With r2SCAN molecular dynamics, we obtain for the recoil ejection of AlF2 from the surface of rearranged form of amorphous Al2O3 with OH, then modified (added HF: 7.2 per nm²) (kick along the outward normal to the group AlF2 as a whole, which has 1 Al-O and 2 Al-F bonds to the surface and whose Al lies 1.99 Å below the highest atom, 1.11 nm² cell at 0 K, one trajectory after a recoil of 11.28 eV, the departing fragment being the kicked atoms with any ligands that hung on them, less any that have broken away) (remark: may be off, as the trajectory didn't conserve energy well; a learned potential made the glass) a greatest force pulling the departing fragment back of 5.09 eV/Å and a fragment rise at F_max of 0.96 Å.

Calculations on the recoil ejection of HfCl3 from the surface of amorphous HfO2 with 6.7 OH per nm², then modified (added HCl: 5.0 per nm²) (kick along the outward normal to the group HfCl3 as a whole with ligands that it shared with its neighbours, which has 4 Hf-O and 1 Cl-Hf bonds to the surface and whose Hf lies 1.85 Å below the highest atom, 1.19 nm² cell at 0 K, one trajectory after a recoil of 8.154 eV, the departing fragment being the kicked atoms with any ligands that hung on them, less any that have broken away) with r2SCAN molecular dynamics (remark: may be off, as the trajectory didn't conserve energy well; a learned potential made the glass) yield a greatest force pulling the departing fragment back of 5.58 eV/Å and a fragment rise at F_max of 0.62 Å.